{"compound": "Tl2CdGeSe4(001)", "space_group": "#121", "system": "t_film = 6.7 Å", "method": "DFT-HSE06", "ionization energy [eV]": 5.80}
{"compound": "In3Ga2N5", "space_group": "#44", "system": "neutral antisite In on the Ga sublattice, pure-element reservoirs, 30-atom supercell", "method": "DFT-PBEsol", "E_f [eV]": 1.20}
{"compound": "ZnCd3Ta2N6", "space_group": "C2/m", "method": "DFT-PBEsol", "volume per atom [Å3/atom]": 12.1}
{"compound": "BaIr2B2(101)", "space_group": "#139", "system": "t_film = 7.4 Å", "method": "DFT-r2SCAN", "surface energy [J m⁻²]": 1.44}
{"compound": "La2YLuO6", "space_group": "#146", "system": "neutral O monovacancy (site 1 of 2), pure-element reservoirs, 30-atom supercell", "method": "DFT-PBEsol", "E_f [eV]": 6.51}
{"compound": "Mg2YSc3Pd6", "space_group": "I4mm", "method": "MACE-MPA-0 (machine-learned potential)", "transverse acoustic velocity v_T in polycrystalline form [km s⁻¹]": 2.137, "elastic Debye temperature θ_D [K]": 271.9}
{"compound": "InGa2Al3P6", "space_group": "#115", "system": "neutral antisite P on the Al sublattice (site 2 of 2), pure-element reservoirs, 24-atom supercell", "method": "DFT-HSE06", "remark": "doubtful: it includes the strain energy of another functional's geometry", "E_f [eV]": 3.63}
{"compound": "Ni4Ag5", "space_group": "I4/mmm", "method": "DFT-PBEsol", "magnetic moment per atom [Bohr magnetons per atom]": 0.17}
{"compound": "zinc-blende GaSb", "space_group": "F-43m", "system": "neutral Li interstitial, 32-atom cell, Sb-rich", "method": "DFT-r2SCAN", "E_f [eV]": 0.08}
{"compound": "ZrZn3(0001)", "space_group": "#194", "system": "t_film = 8.6 Å", "method": "DFT-r2SCAN", "surface energy [J m⁻²]": 1.55}
{"compound": "Rh7Ni", "space_group": "#225", "method": "DFT (LDA)", "near-Fermi-level density of states (DOS, window half-width ≈ 0.4 eV) [states/eV per atom]": 1.559}
{"compound": "Cu4Pd2Co8NiPt", "space_group": "#139", "method": "DFT (LDA)", "near-Fermi-level density of states (DOS, window half-width ≈ 0.4 eV) [states/eV per atom]": 1.216, "electron spin polarization in an energy window around E_F [%]": -63.14, "maximum local spin moment [Bohr magnetons]": 1.640, "alloy formation enthalpy from the P4/mmm parent compounds Cu2PdCo4Ni and Cu2PdCo4Pt [meV atom⁻¹]": 0.853}